Calculated properties

La₂NAs (P4/mmm); r²SCAN (remark: doubtful: the gap is so narrow that the bands may be crossed or inverted); computed band gap 0.02 eV
C₃₀H₁₀F₆N₂O₄S₂ (P2₁/c); r2SCAN+D3(BJ); computed band gap 0.86 eV
CrOs3 (Pmmn); HISS; computed band gap 0.00 eV
LaAu (P6₃/mmc); HSE; computed band gap 0.00 eV
ZrCu6Al (P4/mmm); MGGAC; computed band gap 0.00 eV
Ni₃In₂Te₂ (C2/m), (100) plane strained biaxially by +0.5%; GGA-PBEsol; computed band gap 0.00 eV
CaIr₂Al₇ (I4/mmm); r²SCAN; computed band gap 0.00 eV
MgHgZn₄Te₆ (P3m1); r²SCAN; computed band gap 0.99 eV
Sc₃Sn (Pm-3m), with the lattice vectors of Ti₃Sn; vdW-DF-C09; computed band gap 0.00 eV
orthorhombic SiS2 (Ibam), +1% uniaxial strain along [001]; HSE06+D3; computed band gap 4.07 eV
KMgBiI₆ (P312), (0001) plane strained biaxially by +1.5%; HSE; computed band gap 3.60 eV
Hf₂TiSe₄Te₂ (Cm); DFT-LDA; computed band gap 0.00 eV